Computed values

Compound, Symmetry, Case, Theory, Remark, Result
amorphous oxide of In and Ga in the atomic ratio 1:5, -, "O atom (neighbours Ga at 1.86 Å (which has 4 O), Ga at 1.90 Å (4 O), Ga at 1.92 Å (4 O); 3.82 Å from the defect) at an O vacancy (charge +2; the missing O was bonded to 1 In and 2 Ga; nearest metals In at 1.9 Å, Ga at 2.0 Å, Ga at 2.6 Å, Ga at 2.7 Å and In at 3.3 Å)", LAK on r2SCAN geometries, such values missed their lab check; a learned potential made the glass; includes a lasting rearrangement of the glass, quadrupole coupling C_Q of ¹⁷O 4.80 MHz; field-gradient asymmetry η 0.52
wurtzite ZnO with Hf on 2.08% of the cation sites and compensating vacancies on 2.08% of the cation sites, -, "stress-free, one quasi-random Zn46HfO48 cell, lowest unconstrained path found for polarization reversal in 48 formula units", HSE06 on r2SCAN+rVV10 geometries, not checked against measurements, switching barrier 46.6 meV per formula unit
reaction HI* → H* + I* on Ni-terminated δ-Ni2Si(100) (axes b < a < c) precovered with 6.7 I per nm², -, in-plane cell area 1.05 nm², optB88-vdW//rev-vdW-DF2, "the same calculation in rev-vdW-DF2 missed its lab check on clean surfaces' barriers; the barrier may be too high, as the path starts above the reactants' lowest state; any barrier to entering the layer is left out; the saddle is mainly another motion than the bond's breaking", energy of the transition state relative to the gas-phase reactant -0.34 eV
CHOH adsorbed on the (211) face of iridium after preadsorption of 1.6 C5H4CH3 groups per nm², -, in-plane cell area 1.82 nm², rev-vdW-DF2, this method missed its lab check on clean surfaces, "formation energy (against CH4(g), H2O(g) and H2(g)) 0.43 eV"
ordered Hf0.5Zr0.5O2, Pc, "Ga-N pair (Ga_Hf–N_O), polar orthorhombic phase, Hf and Zr in alternate (001) planes, charge +1, spin 1/2, on the O site with 2 Hf and 1 Zr at a mean 2.11 Å, about C1 symmetry, nucleus: O with 2 Zr at 1.97 to 2.04 Å, 2.79 Å from the atom with the most spin", r2SCAN on HSE06 geometries, -, quadrupole coupling eQVzz/h of ¹⁷O -1.13 MHz; net spin on the atom (in its Voronoi cell) 0.020 electrons
non-crystalline TiSi2O6, -, "one CH4 molecule, static geometry at the minimum-energy site of one simulation cell, centre 3.04 Å from the closest atom of the guest-free glass, closest contact H···O = 2.56 Å", r2SCAN+rVV10, a learned potential made the glass, harmonic wavenumber of the guest with the glass held still (13th highest mode) 140 cm-1; harmonic wavenumber of the guest with the glass held still (14th highest mode) 120 cm-1; harmonic wavenumber of the guest with the glass held still (15th highest mode) 90 cm-1
luzonite Ga0.75Al0.25As, P-43m, "Ge on the Ga site, ordered compound, μ_i set to the pure elements", r2SCAN with HSE06 band edges, not checked against measurements, formation energy with Fermi level in mid gap 1.19 eV; most stable charge with Fermi level in mid gap 1 e
protolytic elimination of HCl from SnClI + HI to form SnI2 in the gas phase, -, -, ωB97M-V//ωB97X-D3(BJ), -, Eckart tunneling factor at the highest transition state (100 °C) 1; Eckart tunneling factor at the highest transition state (200 °C) 1; Eckart tunneling factor at the highest transition state (300 °C) 1; Eckart tunneling factor at the highest transition state (400 °C) 1
4H-SiC, -, "defect pair of vanadium on the Si site and the C self-interstitial, 4H polytype, charge +1, spin 1, on the quasi-cubic site of Si, about C3v symmetry, nucleus: V with 5 C at 1.75 to 2.24 Å and 3 Si at 2.58 Å, part of the defect and with the most spin", DD-PBE0 on HSE06 geometries, the ground state is unsure, net spin on the atom (in its Voronoi cell) 0.898 electrons
H-terminated Si0.5Ge0.5(100)-(2×1) (one H per dimer atom), -, "C atom (in C4H10AlO; bonded to 3 H and Al) of the adsorbed product of the step Si-H* + AlMe2(OiPr) → Si-AlMe(OiPr)* + CH4, adsorbate coverage of 0.82 per nm²", PBEsol ΔSCF on r2SCAN+rVV10 geometries, not checked against measurements; one random arrangement of the alloy; the product may have lower forms, core-level C 1s binding-energy shift (relative to C bonded to 3 H and Al in gaseous AlMe2(OiPr)) -1.30 eV
amorphous oxide of In and Zn in the atomic ratio 1:5, -, "Zn atom (bonded to 4 O; 2.90 Å from the defect) at interstitial H (charge +1; as a hydroxyl; nearest metals Zn at 2.4 Å, Zn at 2.6 Å, Zn at 2.6 Å, Zn at 2.8 Å and Zn at 2.9 Å)", r2SCAN meta-GGA, such values missed their lab check; a learned potential made the glass; includes a lasting rearrangement of the glass, quadrupole coupling C_Q of ⁶⁷Zn 34.9 MHz; field-gradient asymmetry η 0.43
β-Si3N4(0001) with 6.0 NH2 and 6.0 NH per nm², -, "reaction N-SiH2(NH2)* + NH3 → N-SiH(NH2)2* + H2 (co-reactant's ligand exchange; following N-H* + SiH2(NEt2)2 → N-SiH2(NEt2)* + HNEt2 and then N-SiH2(NEt2)* + NH3 → N-SiH2(NH2)* + HNEt2; the grafted Si is bonded to one NH of the surface), 1.50 nm² cell", r2SCAN+rVV10, -, zero-point correction to the activation barrier (from the adsorbed state) 0.03 eV; zero-point correction to the transition-state energy (relative to the separated reactants) 0.11 eV; zero-point correction to the adsorption energy before reaction 0.08 eV; zero-point correction to the reaction energy (from the separated reactants to the separated products) -0.16 eV
BN, F-43m, "Br migration by the interstitial mechanism, path: the lowest for long-range travel, charge -1", HSE06 hybrid DFT, a rival form or path lies close; not checked against measurements, migration volume (positive if pressure raises the barrier) -2.3 Å³; slope of the migration barrier with tensile biaxial strain in the (001) plane (minimum over orientations) 51 meV/%; slope of the migration barrier with tensile biaxial strain in the (001) plane (maximum over orientations) 117 meV/%; slope of the migration barrier with tensile strain under uniaxial stress along [110] (minimum over orientations) -93 meV/%; slope of the migration barrier with tensile strain under uniaxial stress along [110] (maximum over orientations) 145 meV/%
ZnF2(110) surface, -, "reaction Zn* + 2 F* + CH3COOH(g) → Zn vacancy + ZnF(CH3COO)(g) + HF(g) at a top Zn atom (originally bonded to 5 F), surface area of 1.65 nm² per cell", RPBE//r2SCAN+rVV10, r2SCAN+rVV10 missed its lab check on which materials etch, overall reaction energy per atom removed 1.78 eV
the gas-phase ion-pair formation e⁻ + nacnac → CH3NC(CH3)CHC(CH3)N⁺ (rearranged) + CH3⁻ + e⁻, -, "parent molecule: the neutral radical of the N,N'-dimethyl-2,4-pentanediiminato ligand", CCSD(T)//ωB97X-D3(BJ), not checked against measurements, thermochemical threshold energy at 0 K 8.44 eV
bare zinc-blende ZnS(110), -, "S atom (bonded to H and C, and to Zn of the surface) of intact adsorbed EtSH, adsorbate coverage of 0.82 per nm²", r2SCAN+rVV10, -, bond length S-H 1.35 Å; bond length S-C 1.83 Å; bond length S-Zn (to the surface) 2.45 Å; height above the adsorbate-free surface's top heavy atom 1.8 Å
"amorphous mixed oxide of indium, gallium and zinc in the atomic proportions 2:1:3", -, "O atom (bonded to 2 Ga and 1 Zn at 1.82 to 2.00 Å), quenched sample no. 5, free of defects", HSE06 on r2SCAN geometries, such values missed their lab check; a learned potential made the glass, quadrupole coupling C_Q of ¹⁷O 4.45 MHz
"La/Ta-codoped Hf0.5Zr0.5O2 in the antipolar Pbca phase, 6.25 cation% La and 6.25 cation% Ta", -, "epitaxially strained to the (001) plane of the polar phase at +2% biaxial strain, in its own lowest-energy orientation, single Hf14Zr14La2Ta2O64 SQS", DFT (PBEsol), not checked against measurements, shortest edge of the pseudocubic cell 4.960 Å; middle edge of the pseudocubic cell 5.173 Å; longest edge of the pseudocubic cell 5.368 Å
interstitial H near the interface of Al2O3 on As-terminated GaAs(001), -, "3.5 Å into the amorphous Al2O3 from interface 2, the lower As-terminated (001) face of GaAs against Al2O3, bonded to 1 O at charge +1, bonded to 1 Al at charge -1", HISS, one site in one model; shallow levels aren't counted, stable charge across the gap of GaAs -1 e
α-Al2O3, R-3c, "W on Al's site, net spin 1 μB at charge -2 and 0 μB at charge -3", HSE06 hybrid DFT, "one charge is never the lowest (negative U); one vibration describes it poorly; a lower state was found; such barriers missed their lab check, and real ones can be far lower", classical capture barrier from the configuration-coordinate curves (electron capture at charge -2) 0.29 eV; Marcus capture barrier (electron capture at charge -2) 0.16 eV
second intermediate in the aqueous cleavage of the Si-O bond of Si(OH)3-OSi(CH3)3 (a cluster model of a silylated oxide or low-k film) by HF with H3O⁺, -, "3 further explicit waters, etchant at 1 mol/L, its parts already together, associative path; at this point: adduct", B3LYP-D4/C-PCM, -, Si-O distance (bond to the leaving group) 1.828 Å; Si-F distance (new bond) 1.694 Å; angle between the new bond and the bond to the leaving group 175 degrees
La-doped Σ5 (310)[001] symmetric tilt grain boundary of bcc Mo, -, one solute per 0.78 nm² of boundary area, r2SCAN meta-GGA, not checked against measurements, free-surface segregation energy from a substitutional site in bulk Mo (negative if bound) (solute at its most stable site on either fracture surface) -5.38 eV
Pr-doped polar orthorhombic HfO2 (Pca2₁) with Pr on 6.25% of cation sites and charge-compensating vacancies on 1.56% of O sites, -, "zero stress, one Hf30Pr2O63 SQS supercell, coherent switching, oxygen moving across the cation planes, Pbcm pathway", r2SCAN+rVV10, not checked against measurements, "switching barrier 153.8 meV per formula unit; energy of the reversed state relative to the start, with the dopants left in place 5.4 meV per formula unit; spontaneous polarization (half the charge switched along c) 66.4 μC/cm²"
α-cristobalite SiO2(101) with 4.9 single silanols per nm², -, "reaction O-Sn(NMe2)2(OH)* + H2O → O-Sn(NMe2)(OH)2* + HNMe2 (co-reactant's ligand exchange; following O-H* + Sn(NMe2)4 → O-Sn(NMe2)3* + HNMe2 and then O-Sn(NMe2)3* + H2O → O-Sn(NMe2)2(OH)* + HNMe2; the grafted Sn is bonded to one O of the surface), 1.63 nm² cell", HSE06-D3(BJ)//r2SCAN+rVV10 with a CCSD(T) cluster correction, r2SCAN+rVV10 missed its lab check on barriers, "activation barrier (from the adsorbed state) 0.45 eV; transition-state energy (relative to the separated reactants) -0.29 eV; reverse barrier (from the adsorbed products) 1.06 eV; overall barrier (largest rise from any state to a later one, desorption included) 1.21 eV"
H-elimination step cyclo[CCHCHCHCH]* → cyclo[CCCHCHCH]* + H* on a Ti5Si3(0001) slab with Si/Ti termination, -, -, r2SCAN+rVV10//rev-vdW-DF2, "not checked against measurements; run without spin, with rev-vdW-DF2's change with spin added; the program warned about an electronic state", reaction energy (each species adsorbed separately) -1.73 eV
NO adsorbed on Ru(0001) precovered with 1.9 chd per nm², -, "1.59 nm² cell, chd: 1,3-cyclohexadiene", optB88-vdW//rev-vdW-DF2, the same calculation in rev-vdW-DF2 missed its lab check on clean surfaces; the clean surface's cell may differ in width, change in adsorption energy from the clean surface (positive if weaker) -0.19 eV
amorphous In-Ga-Zn oxide (In:Ga:Zn = 2:1:2), -, "O atom (neighbours Ga at 1.93 Å (which has 4 O), In at 2.20 Å (4 O), In at 2.31 Å (6 O), In at 2.35 Å (6 O); 2.48 Å from the defect) at an O vacancy with one H 3.6 Å away (charge 0; as H on metal; the missing O was bonded to 1 In, 1 Ga and 1 Zn; the metals nearest to the vacant site are In at 1.9 Å, In at 2.0 Å, In at 2.1 Å, In at 3.3 Å and In at 3.8 Å)", r2SCAN meta-GGA, not checked against measurements; a learned potential made the glass; this form is never the stable one in HSE06, isotropic ¹⁷O hyperfine coupling -56.7 MHz; principal ¹⁷O hyperfine value (smallest in size) -46.6 MHz; principal ¹⁷O hyperfine value (middle in size) -46.6 MHz; principal ¹⁷O hyperfine value (largest in size) -77.1 MHz
amorphous InGaZnO4 with 6.9 OH per nm², -, "surface Zn atom (bonded to 4 O; 2.5 Å below the adsorbate-free surface's top heavy atom) beside the adsorbed product of the step O-HfCl3* + H2O → O-HfCl2(OH)* + HCl (earlier: HfCl4 binds at O-H and loses Cl as HCl), coverage 0.86 per nm²", PBEsol ΔSCF on r2SCAN+rVV10 geometries, "its lab check passed, but had no case like this; one small patch, and a learned potential made the glass; the surface is metastable, as it has a lower form; the product may have lower forms", core-level Zn 2p3/2 binding-energy shift (relative to the substrate's own line) 0.14 eV
bare (-111) surface of monoclinic HfO2, -, "surface Hf atom (bonded to 6 O, and to F of the adsorbate; 1.1 Å below the adsorbate-free surface's top heavy atom; one of 3 alike) beside reacted TaF5 (split into F4Ta (on Hf and O) and F (on Hf)), adsorbate coverage of 0.76 per nm²", PBEsol ΔSCF on r2SCAN+rVV10 geometries, "its lab check passed, but had no case like this; its calibration, in a metal, may not carry over; other products may be lower; less sure for a transition metal in a compound", "core-level Hf 4f7/2 binding energy (from the vacuum level of the adsorbate-free surface, calibrated to one measured line) 21.29 eV"
diamond-cubic Ge, Fd-3m, "S on Ge's site next to interstitial O, at the measured lattice, charge +1, spin 1/2, about C1 symmetry, nucleus: Ge with 4 Ge at 2.44 to 2.45 Å, 6.08 Å from the atom with the most spin", PBEsol on HSE06 geometries, the isotropic part lacks core polarization, isotropic ⁷³Ge hyperfine coupling a -18.7 MHz; axial ⁷³Ge hyperfine coupling b (A∥ = a + 2b) -0.78 MHz
"amorphous mixed oxide of indium, gallium and zinc in the atomic proportions 2:3:1", -, "Ga atom (bonded to 4 O; 2.90 Å from the defect) at interstitial H (charge +1; as a hydroxyl; nearest metals Ga at 2.4 Å, Ga at 2.5 Å, Ga at 2.9 Å, Ga at 2.9 Å and In at 3.4 Å)", r2SCAN meta-GGA, such values missed their lab check; a learned potential made the glass, quadrupole coupling C_Q of ⁷¹Ga 25.1 MHz; field-gradient asymmetry η 0.86
"amorphous mixed oxide of indium, gallium and zinc in the atomic proportions 3:1:2", -, "In atom (with a share of the trapped electrons; neighbours O at 2.03, 2.13, 2.13, 2.30 and 2.40 Å; nearest metal In at 2.90 Å; 2.17 Å from the defect) at an O vacancy (charge 0; the missing O was bonded to 4 In; nearest metals In at 2.0 Å, In at 2.1 Å, In at 2.2 Å, In at 2.6 Å and Ga at 3.5 Å)", r2SCAN meta-GGA, a learned potential made the glass; includes a lasting rearrangement of the glass, gain of s electrons in the atom's sphere (relative to the same atom without the defect) 0.07